Compound; Space group; System; Functional; Remark; Unoccupied surface-state depth (E_c − E_ss) [eV]; Direction-averaged surface stress (tensile positive) [N/m]
Cs3TiCl6 (100); C2/c, No. 15; outermost layer half a layer of TiCl2, subsurface Cl; r²SCAN+U+rVV10; -; 0.83; -0.1
ZnS2; Pa-3; (110) surface, ending in S over Zn2S2; r2SCAN; -; 0.21; 1.3
Al2GeSe; I-42d; (110) surface, ending in Al2GeSe over Al2GeSe; r2SCAN; -; 0.46; 0.7
KNa2BN2; I4/mmm; (100) surface, ending in KNa2BN2 over KNa2BN2; r2SCAN; -; 1.30; 0.3
Sr3Cu2Sc2O5S2 (101); I4/mmm, No. 139; outermost layer half a layer of Sr, subsurface O; r2SCAN; -; 0.30; 0.8
SnSiF6; Fm-3m; (111) surface, ending in half a plane of Sn over 3 F; r2SCAN; -; 0.26; 0.8
BaLaCuS3 (100); Pnma, No. 62; outermost layer Ba, subsurface S, LaS, Cu and S; r2SCAN; -; 0.28; -0.1
orthorhombic DyFeO3 (001); -; outermost layer O, subsurface 2 O and Dy; r²SCAN+U; 4f levels left out; 0.17; 4.4
SrLaBi2S6 (011); P21/c, No. 14; outermost layer S, subsurface S and Bi; r²SCAN+rVV10; -; 0.41; 0.3
Ag2ZnZr2F14 (100); C2/m, No. 12; outermost layer AgF3, subsurface Zr; r2SCAN; -; 0.33; 0.0
BaMgH4 (001); Cmcm, No. 63; outermost layer half a layer of H, subsurface BaMgH; r2SCAN; -; 0.12; 0.1
MnTiO4 (11-1); P21/c, No. 14; outermost layer O, subsurface MnTiO2; r²SCAN+U; -; 0.54; 1.2
TlBi2Cl7; P-1; (100) surface, ending in Cl over Tl (out of TlCl) and Cl; r²SCAN+rVV10; -; 0.14; -0.1
Ni2TiO4 (111); Fd-3m, No. 227; outermost layer half a layer of Ni, subsurface 4 O; r²SCAN+U; -; 1.34; -1.6
Al4SiO8 (010); C2/m, No. 12; outermost layer Al4SiO8, subsurface Al4SiO8; r2SCAN; -; 1.80; 1.0
Bi2InCrO6 (001); P21/c, No. 14; outermost layer BiO, subsurface O; r²SCAN+U; -; 0.31; 2.3
BeGeAs2 (001); I-42d, No. 122; outermost layer half a layer of As, subsurface BeGe; r2SCAN; -; 0.43; 0.8
B (001); Pnnm, No. 58; outermost layer B, subsurface B and 3 B; r2SCAN; -; 0.81; -2.2
LiSr4Si4N8F (110); P4nc, No. 104; outermost layer half a layer of N, subsurface Si; r2SCAN; -; 0.46; -0.5
FeO; C2/c; (111) surface, ending in O over 2 Fe; r²SCAN+U; -; 0.35; 2.3
Dy2O2(CN2); P-3m1, No. 164; (0001) surface, outermost layer O, subsurface Dy; r2SCAN; 4f levels left out; 0.19; 4.8
beta-BiFeO3; Pnma; (110) surface, ending in Bi over half a plane of O, O and O; r²SCAN+U; -; 0.20; 0.0
Gd2Cu(SO4)2(TeO3)2 (001); P-1, No. 2; outermost layer Gd, subsurface O; r2SCAN; -; 0.29; 0.7
Sr3Ga3N5; P-1; (010) surface, ending in N over Sr; r2SCAN; -; 0.31; 2.6
CoFeO(PO4); Pnma, No. 62; (010) surface, outermost layer half a layer of Co, subsurface O; r²SCAN+U; -; 0.16; 0.9
Ga2GeTe (001); I-42d, No. 122; outermost layer half a layer of Ga, subsurface GeTe; r²SCAN+rVV10; -; 0.14; 0.3
Ba3Al2N4; Pnna; (011) surface, ending in half a plane of N over half a plane of Al, half a plane of N and Ba; r2SCAN; -; 1.14; 0.7
Sr3Al2N4 (001); Pnna, No. 52; outermost layer 2 Sr, subsurface Sr; r2SCAN; -; 1.17; 0.8
NaBeAs; P63/mmc; (10-10) surface, ending in Be (out of BeAs) over As (out of BeAs) and 2 Na; r2SCAN; -; 0.66; 0.0
Fe2InO4; P2/c; (001) surface, ending in half a plane of In over O; r2SCAN; -; 0.11; 0.0
Ba3CdTa2O9 (0001); P-3m1, No. 164; outermost layer half a layer of Cd, subsurface Ba; r2SCAN; -; 2.37; -0.2
Ba(OH)2·H2O; Pmc21; (120) surface, ending in H over half a plane of O2H2, half a plane of O2H2, O, Ba, H and H; r²SCAN+rVV10; -; 0.25; 0.6